{"formula": "niobium vanadium boride NbVB2", "sg": "Pmc21", "xc": "SG4", "electronic density of states near the Fermi level (within about 0.2 eV) [states/eV per atom]": 0.263}
{"formula": "1T-HfTe2", "sg": "P-3m1", "case": "at p = 1.5 GPa", "xc": "HSE06+D3(BJ)", "electronic density of states near the Fermi level (within about 0.2 eV) [states/eV per atom]": 0.200, "average Fermi velocity [10⁵ m/s]": 5.210}
{"formula": "Sc-Ir-Ag compound Sc2IrAg", "sg": "P4/mmm", "xc": "r²SCAN+D3(BJ)+SOC", "electronic density of states near the Fermi level (within about 0.2 eV) [states/eV per atom]": 0.542, "average Fermi velocity [10⁵ m/s]": 4.911}
{"formula": "Ag4Zn2Al", "sg": "Cmmm", "xc": "OFR2", "remark": "doubtful", "electronic density of states near the Fermi level (within about 0.2 eV) [states/eV per atom]": 0.336}
{"formula": "Au-Cu compound AuCu4", "sg": "I4/m", "xc": "WC", "electronic density of states near the Fermi level (within about 0.2 eV) [states/eV per atom]": 0.283}
{"formula": "nickel gallium arsenide NiGaAs", "sg": "F-43m", "xc": "DFT (r2SCAN)", "electronic density of states near the Fermi level (within about 0.2 eV) [states/eV per atom]": 0.311, "average Fermi velocity [10⁵ m/s]": 6.951, "direction-averaged Drude plasma frequency [eV]": 5.138, "direction-averaged ρλ [10⁻¹⁶ Ω m²]": 13.52}
{"formula": "B2 FeSi", "case": "biaxially strained by -2% in the (110) plane", "xc": "hybrid DFT (HSE06)", "remark": "doubtful: the average over energy may be far from the value at the Fermi level itself, and can even change the other way", "electronic density of states near the Fermi level (within about 0.2 eV) [states/eV per atom]": 0.063}
{"formula": "Y-Zn-In compound Y2ZnIn3", "sg": "Cm", "case": "using the Ca2ZnIn3 cell parameters", "xc": "BEEF-vdW", "electronic density of states near the Fermi level (within about 0.2 eV) [states/eV per atom]": 0.574}
{"formula": "Mo-Cu compound MoCu", "sg": "Pmma", "xc": "v2-sregTM", "electronic density of states near the Fermi level (within about 0.2 eV) [states/eV per atom]": 0.726, "average Fermi velocity [10⁵ m/s]": 3.791}
{"formula": "ordered In0.5Ga0.5Ni", "sg": "P4/mmm", "xc": "WC", "electronic density of states near the Fermi level (within about 0.2 eV) [states/eV per atom]": 0.440, "average Fermi velocity [10⁵ m/s]": 6.477}
{"formula": "titanium nickel germanide TiNi2Ge", "sg": "P63/mmc", "case": "using the ZrNi2Ge cell parameters", "xc": "LAK", "electronic density of states near the Fermi level (within about 0.2 eV) [states/eV per atom]": 0.822}
{"formula": "vanadium boride V2B3", "sg": "Cmcm", "case": "biaxially strained by -2% in the (001) plane", "xc": "r²SCAN+D3(BJ)", "electronic density of states near the Fermi level (within about 0.2 eV) [states/eV per atom]": 0.354, "strain energy [meV atom⁻¹]": 15.29, "average in-plane normal stress (+ tensile, − compressive) [GPa]": -15.75}
{"formula": "HfSnSi2CGe3", "sg": "Cm", "xc": "DFT-PBEsol", "electronic density of states near the Fermi level (within about 0.2 eV) [states/eV per atom]": 0.250, "G_Hill [GPa]": 37.87, "Hill-averaged Young's modulus [GPa]": 98.14, "VRH Poisson's ratio": 0.296, "longitudinal wave speed c_L in a polycrystal [km/s]": 4.600, "polycrystalline transverse sound velocity [km/s]": 2.477}
{"formula": "Ni8Sn", "sg": "I4/mmm", "xc": "DFT (LDA)", "electronic density of states near the Fermi level (within about 0.2 eV) [states/eV per atom]": 1.542, "degree of spin polarisation around E_F [%]": -50.00, "maximum site-projected spin moment [μ_B]": 0.335}
{"formula": "1T-NbSe2", "sg": "P-3m1", "case": "at 2 GPa", "xc": "DFT (LDA)", "electronic density of states near the Fermi level (within about 0.2 eV) [states/eV per atom]": 0.530, "average Fermi velocity [10⁵ m/s]": 5.327}
{"formula": "Mg-Sc-Ir-Cu compound MgScIrCu", "sg": "F-43m", "xc": "revTPSS", "electronic density of states near the Fermi level (within about 0.2 eV) [states/eV per atom]": 0.535, "average Fermi velocity [10⁵ m/s]": 5.053}
{"formula": "Mo-Mn-Al compound MoMn2Al", "sg": "Fm-3m", "xc": "rVV10", "electronic density of states near the Fermi level (within about 0.2 eV) [states/eV per atom]": 0.801, "average Fermi velocity [10⁵ m/s]": 2.347, "degree of spin polarisation around E_F [%]": -78.40, "maximum site-projected spin moment [μ_B]": 0.660}
{"formula": "Pt2S2SeTe", "sg": "Pm", "case": "+1.5% shear deformation between [010] and [100]", "xc": "optB88-vdW", "electronic density of states near the Fermi level (within about 0.2 eV) [states/eV per atom]": 0.192, "strain energy [meV atom⁻¹]": 0.412, "shearing stress (τ) [GPa]": 0.404}
{"formula": "calcium palladium nickel phosphide CaPdNiP2", "sg": "I-4m2", "case": "uniaxially strained by +3.6% along [001]", "xc": "DFT (LDA)", "electronic density of states near the Fermi level (within about 0.2 eV) [states/eV per atom]": 0.489}
{"formula": "calcium chromium fluoride CaCrF6", "sg": "R-3m", "xc": "DFT-PBEsol", "electronic density of states near the Fermi level (within about 0.2 eV) [states/eV per atom]": 0.800, "degree of spin polarisation around E_F [%]": 100, "maximum site-projected spin moment [μ_B]": 1.701}
{"formula": "copper tin telluride Cu2SnTe3", "sg": "Imm2", "case": "biaxially strained by +1% in the (010) plane", "xc": "DFT-PBEsol", "electronic density of states near the Fermi level (within about 0.2 eV) [states/eV per atom]": 0.156, "strain energy [meV atom⁻¹]": 1.664, "average in-plane normal stress (+ tensile, − compressive) [GPa]": 0.941}
{"formula": "Zn-Cu compound ZnCu5", "sg": "P4/mmm", "xc": "DFT (r2SCAN)", "electronic density of states near the Fermi level (within about 0.2 eV) [states/eV per atom]": 0.286, "direction-averaged Drude plasma frequency [eV]": 8.454, "basal-plane Drude plasma energy ħω_p [eV]": 8.506, "intraband plasma frequency ω_p (E ∥ c) [eV]": 8.349, "direction-averaged ρλ [10⁻¹⁶ Ω m²]": 7.634, "ρλ perpendicular to the c-axis [10⁻¹⁶ Ω m²]": 7.309}
{"formula": "niobium platinum germanide NbPtGe", "sg": "P21/m", "xc": "BEEF-vdW", "electronic density of states near the Fermi level (within about 0.2 eV) [states/eV per atom]": 0.452}
{"formula": "Ag-Cu-Sn compound AgCu2Sn", "sg": "Ama2", "xc": "DFT (LDA)", "electronic density of states near the Fermi level (within about 0.2 eV) [states/eV per atom]": 0.265}